Simulation summary

## orthorhombic Sc₃InN₄ (scandium indium nitride) (space group Cmmm)
DFT-HSE06 results
mean atomic volume: 12 Å³ per atom

## tetragonal BaSrMg₂Si₂ (barium strontium magnesium silicide) (space group P4mm)
PET-OMat-S (machine-learned potential) results
mean atomic volume: 27 Å³ per atom

## monoclinic CoTe₅ (cobalt telluride) (space group P2/m)
DFT-HSE06 results
remark: doubtful: it relaxed to a cell whose proportions differ from the given one's by over 8%
mean atomic volume: 30 Å³ per atom

## CoAg2SnTe4 (space group I-42m)
DFT-PBEsol results
remark: not the ground state
mean atomic volume: 30 Å³ per atom

## tetragonal intermetallic MgZnGa₆ (space group P4/mmm)
DFT-HSE06 results
mean atomic volume: 18 Å³ per atom

## tetragonal intermetallic ScLa₂Y (space group P4/mmm)
OFR2 results
mean atomic volume: 32 Å³ per atom

## cubic intermetallic NbCo₄Al (space group F4̄3m), uniaxial strain ∥ [001]: +0.75%
SG4 results
mean atomic volume: 12 Å³ per atom

## SrSbAs2 (space group C2/m)
SevenNet-l3i5 (machine-learned potential) results
mean atomic volume: 29 Å³ per atom